DFT results

amorphous MoO3 with 4.1 OH per nm² (a model of molybdenum's native oxide), reaction [C6H6N]* + MoCl5 → Cl* + [C6H6N]MoCl4 at a full inhibitor layer of aniline (bound by aniline + OH* → C6H6N* + H2O; 2.7 per nm²), 1.46 nm² cell, gas at 10 Pa | transition-state theory on r2SCAN+rVV10 (remark: not checked against measurements; a structure isn't fully relaxed; from a constrained structure, not a true saddle; one patch of a glass that a learned potential made; with estimated vibrations) | base-10 logarithm of the per-site net rate in s⁻¹ at 250 °C, assuming no competing reactions -4.4 | base-10 logarithm of the per-site net rate in s⁻¹ at 400 °C, assuming no competing reactions -3.5 | base-10 logarithm of the per-site net rate in s⁻¹ at 550 °C, assuming no competing reactions -2.9
B-substituted wurtzite AlN (16.7% cation-site substitution), stress-free, single Al40B8N48 special quasirandom structure, collective polarization reversal through the hexagonal-BN-like intermediate | r²SCAN | Ps = ΔP/2 along the c axis 143.0 μC cm⁻²
ZnO, As dopant on a Zn site, charge +2, spin 1/2, about C3v symmetry, nucleus: O with 4 Zn at 1.96 to 2.03 Å, 3.1 Å from the atom with the most spin | HSE06 (remark: this charge is never the stable one) | ¹⁷O A-tensor eigenvalue of smallest magnitude -10.0 MHz | ¹⁷O HFC principal value Aii (second largest in magnitude) -10.0 MHz | ¹⁷O A-tensor eigenvalue of largest magnitude -16.6 MHz | core-polarization contribution to the ¹⁷O isotropic hyperfine coupling constant 1.36 MHz
stack of HfO2 on GaN(0001), interface 2, between N-face (000-1) GaN and HfO2 | HISS (remark: one small model of the interface; the same calculation in HSE06 missed its lab check) | valence band discontinuity, Ev(GaN) − Ev(amorphous HfO2) 0.84 eV | height of the amorphous HfO2 conduction band edge above that of GaN 1.46 eV
layered hexagonal (held flat) GaN with Y on 33.3% of the cation sites, clamped to the wurtzite phase's (0001) plane at +2% biaxial strain, one quasi-random Ga32Y16N48 cell | LDA (remark: not checked against measurements) | total energy difference with respect to the wurtzite-phase film 242.7 meV per formula unit
Si32C16O48H32 model of organosilicate glass (SiCOH) in which one bridge in four is CH2, reaction Si-O + HBr → Si-Br + H-O of one molecule with one Si-O bond, scission of one 1.62 Å bond chosen for its low-energy product, with 4 O around the attacked silicon and 2 Si subtending 131° at the leaving oxygen | rev-vdW-DF2 on r2SCAN+rVV10 geometries (remark: barely checked against measurements; the glass is a bond-switching model; probably about 0.2 eV too low, to judge by coupled cluster on molecules; the highest of 2 saddles) | TS energy (relative to the isolated molecule and bare glass) 1.40 eV | barrier height from the molecule's lowest-energy configuration adjacent to the bond 1.84 eV
amorphous SiO2 with 4.1×10¹⁴ OH/cm², reaction [C2H3O2]* + Ru(dmpd)2 → dmpd* + [C2H3O2]Ru(dmpd) (Ru(dmpd)2 = bis(2,4-dimethylpentadienyl)ruthenium) at a full inhibitor layer of acetic acid (bound by AcOH + OH* → C2H3O2* + H2O; 3.4 per nm²), 1.45 nm² of surface per supercell | ωB97M-V//r2SCAN+rVV10 (remark: not checked against measurements; one patch of a glass that a learned potential made; the slab has a lower form) | reaction energy from the separated reactants to the separated products 1.65 eV
gaseous BMe2(NHMe), name: dimethyl(methylamino)borane | ωB97M-V//ωB97X-D3(BJ) | E(cation//cation) − E(cation//neutral) -0.48 eV
the gas-phase dissociative electron attachment e⁻ + ZrO(OH)2 → ZrO(OH)⁻ + OH | B2GP-PLYP-D3(BJ)//ωB97X-D3(BJ) (remark: not checked against measurements) | Eth (thermochemical, 0 K) 4.03 eV
gas-phase ion-pair formation e⁻ + BMe2(OCH2CF3) → BMe2⁺ + OCH2CF3⁻ + e⁻ | B2GP-PLYP-D3(BJ)//ωB97X-D3(BJ) (remark: not checked against measurements) | Eth (thermochemical, 0 K) 9.39 eV
pair of neutral Ar and Sn atoms in vacuum, energy: CM frame, scattering: classical, potential: repulsive part, state: lowest found | scalar-relativistic ωB97M-V (remark: not checked against measurements) | momentum-transfer cross section at 100 eV 4.59 Å² | momentum-transfer cross section at 300 eV 2.67 Å² | momentum-transfer cross section at 1000 eV 1.38 Å² | momentum-transfer cross section at 3000 eV 0.674 Å²
clean (100)-oriented TiN surface, F atom (bonded to Ti of the surface; one of 2 alike) of reacted F2 (split into 2 × F (on Ti)), surface concentration Γ = 0.86 nm⁻² | RPBE ΔSCF on r2SCAN+rVV10 geometries (remark: its lab check passed, but had no case like this; other products may be lower) | F 1s binding energy (referenced to the Fermi level, calibrated to one measured line) 683.82 eV
gas-phase dissociative electron attachment e⁻ + GeH(OMe) → Ge(OMe)⁻ + H | ωB97M-V//ωB97X-D3(BJ) (remark: not checked against measurements) | Eth (thermochemical, 0 K) 2.29 eV
Mg-Zr co-doped wurtzite AlN with 8.33% Mg and 8.33% Zr on the cation sites, (0001) growth plane, -2% biaxial strain, disorder represented by a single quasi-random Al40Mg4Zr4N48 supercell | r2SCAN+rVV10 | mean Bader charge on Al atoms 2.50 e | mean Bader charge on Mg atoms 1.69 e | mean Bader charge on Zr atoms 2.28 e | mean Bader charge on N atoms -2.41 e
amorphous In-Zn oxide (In:Zn = 2:1), In atom (bonded to 6 O at 2.10 to 2.62 Å), defect-free, quenched sample 1 | r2SCAN with semicore states (remark: such values missed their lab check, which had only other elements; a learned potential made the glass; the sign means little, as η is near 1) | ¹¹⁵In quadrupolar coupling constant C_Q 210 MHz
AlMe2(OiPr) adsorbed on hydroxylated hexagonal La2O3(0001), with 10.0 OH per nm², non-dissociative adsorption, θ = 0.83 nm⁻² | rev-vdW-DF2//r2SCAN+rVV10 (remark: not checked against measurements; one of several forms of this termination; counts from the monomer, though the vapour can be largely dimers; the surface is metastable, as it has a lower form) | Ead (negative values indicate attraction to the surface) -2.56 eV
gaseous CH2I2, name: diiodomethane | binary-encounter-Bethe (BEB) theory on Hartree-Fock orbitals with an ωB97M-V threshold (remark: not checked against measurements) | rate coefficient for ionization by electron impact (Maxwell–Boltzmann distribution, k_BT_e = 2 eV) 7e-16 m³/s | rate coefficient for ionization by electron impact (Maxwell–Boltzmann distribution, k_BT_e = 3 eV) 4.9e-15 m³/s | rate coefficient for ionization by electron impact (Maxwell–Boltzmann distribution, k_BT_e = 5 eV) 2.7e-14 m³/s | rate coefficient for ionization by electron impact (Maxwell–Boltzmann distribution, k_BT_e = 10 eV) 1.2e-13 m³/s
reaction Mo((CH3)3CN)2(N(CH3)2)2(NH)* → Mo((CH3)3CN)2(HN(CH3)2)(N(CH3)2)N* on Mo/N-terminated β-Mo2N(001) | harmonic transition-state theory on RPBE//rev-vdW-DF2 (remark: further bonds break past the saddle) | log₁₀ of the forward rate constant kf (s⁻¹) at 200 °C 1.0 | log₁₀ of the forward rate constant kf (s⁻¹) at 300 °C 3.0 | log₁₀ of the forward rate constant kf (s⁻¹) at 400 °C 4.4 | log10 of the reverse rate constant in s⁻¹ at 300 °C 6.1
gaseous InMe2(NSi2H6), name: (disilylamido)dimethylindium | ωB97M-V//ωB97X-D3(BJ) | In 5p character of the excess-electron orbital in the relaxed anion 46 % | In 5s character of the excess-electron orbital in the relaxed anion 23 % | C 2p character of the excess-electron orbital in the relaxed anion 12 % | H 1s character of the excess-electron orbital in the relaxed anion 4 % | added-electron orbital character not attributable to occupied free-atom shells (geometry-optimized anion) 6 % | rms radius of the added electron's orbital at the anion equilibrium geometry 2.2 angstrom
reaction Rh(CH2CHCH2)(CO)2(g) + 1/4 N2H4(g) → Rh(s) + CH3CHCH2(g) + 2 CO(g) + 1/4 N2(g) | r2SCAN+rVV10//rev-vdW-DF2 (remark: this method missed its lab check, putting depositions too far uphill) | ΔEel for the reaction 0.68 eV | ΔrG at 200 °C, pi = 1 bar for every gas -0.80 eV | ΔrG at 300 °C, pi = 1 bar for every gas -1.09 eV | ΔrG at 400 °C, pi = 1 bar for every gas -1.36 eV
TaC in Fm-3m, N trapped at a vacancy of Ta, N next to 5 Ta, host C displaced off the lattice sites, including the vacancy's formation, N taken from N2 gas, removed Ta referred to the pure element | r²SCAN (remark: not checked against measurements) | solution energy without ZPE correction 4.60 eV | ZPE-corrected solution energy 4.61 eV
monoclinic Nb6C5 in C2/m, r²SCAN geometry, c < a < b setting | r²SCAN | mean Fermi velocity vF 4.67 ×10⁵ m/s
pair of neutral O and Y atoms in vacuum, head-on approach along the lowest potential curve found, at the stated c.m. energy | scalar-relativistic Hartree-Fock (remark: not checked against measurements) | r_min(E = 1 eV) 1.391 angstrom | r_min(E = 3 eV) 1.339 angstrom | r_min(E = 10 eV) 1.220 angstrom | r_min(E = 30 eV) 1.053 angstrom | r_min(E = 100 eV) 0.845 angstrom | r_min(E = 300 eV) 0.646 angstrom
N at the Σ9 (221)[1-10] symmetric tilt grain boundary in fcc Cu, interstitial site, solute coverage 1.3 atoms/nm² | r2SCAN + Landauer transport (remark: this method missed its lab check on pure metals' clean boundaries; may not be converged) | RA_doped − RA_clean 0.154 fΩ m² | area-specific resistance 0.402 fΩ m² | mean electron reflectivity 31.4 % | Landauer conductance divided by cross-sectional area 0.7810 ×10¹⁵ S/m²
bare Ge(100) slab with p(2×2) dimer buckling, O atom (bonded to H and C, and to Ge of the surface) of intact adsorbed MeOH, surface concentration Γ = 0.78 nm⁻² | HSE06 ΔSCF on r2SCAN+rVV10 geometries (remark: not checked against measurements; less sure, as electrons probably drifted into a level that the hole pulls down) | O 1s XPS chemical shift referenced to gaseous methanol (O bonded to H and C) -0.16 eV
wurtzite GaN in P63mc, Zn on Ga's site, charge -1 | HSE06 | smallest eigenvalue of the on-site force-constant matrix of Zn 11.3 eV/Å² | Zn self-force constant in the principal direction of intermediate stiffness 11.6 eV/Å² | on-site IFC of Zn (stiffest axis) 11.6 eV/Å²
oxygen vacancy near the a-HfO2/a-InGa3Zn2O8 interface, within a-HfO2, 2.0 Å beyond interface 2, first shell of 3 Hf | HSE06 (remark: one site in one model; shallow levels aren't counted; a lower structure may be missing) | Fermi-level-independent charge state in the band gap of amorphous InGa3Zn2O8 2 e
rhombohedral GaInZnO4 in R3m, vacant O lattice site, ordered structure, O site coordinated by 3 Ga and 1 Zn, neutral charge state, defect concentration 1×10²⁰ cm⁻³, directionally averaged | PBEsol (partly with r2SCAN force constants) + T-matrix and Boltzmann transport (remark: the same calculation in r2SCAN missed its lab check; the real, disordered material conducts heat much less well; probably a little high, from the phonon mesh; a lower structure may have been missed; this charge state may not be the stable one) | κL reduction at 300 K 15 % | excess thermal resistivity at 300 K 7.6 m K/kW
all-amorphous Al2O3-on-SiO2 stack, O atom (bonded to 1 Si at 1.63 Å and 2 Al at 1.87 to 1.88 Å; 2.5 Å from the defect's centre; 1.1 Å into the amorphous Al2O3 from the interface) at an O vacancy with added F (charge +1; 0.3 Å into the amorphous Al2O3 from the interface) in a stack | HSE06 (remark: one small model of the interface; includes a wider rearrangement of the stack) | IAO partial charge on O in the ground state -0.87 e
loss of NH2 from ScBr2(NH2) to give ScBr2 in the gas phase | r2SCAN-D4//ωB97X-D3(BJ) (remark: not checked against measurements) | BDE at 0 K 4.29 eV
amorphous Al2O3 with 7.2×10¹⁴ OH/cm², reaction MoCp2H2 → MoH(C5H5)2* + H* (MoCp2H2 = bis(cyclopentadienyl)dihydridomolybdenum), 1.11 nm² of surface per supercell | ωB97M-V//r2SCAN+rVV10 (remark: r2SCAN+rVV10 missed its lab check on barriers; one patch of a glass that a learned potential made; the slab has a lower form) | reaction barrier from the adsorbed state 2.05 eV | energy of the transition state with respect to the separated reactants 0.82 eV
gaseous AlMe(CH2Ph), name: (benzyl)(methyl)aluminium | ωB97M-V//ωB97X-D3(BJ) (remark: not checked against measurements) | adiabatic ionization potential with rearrangement of the cation 5.60 eV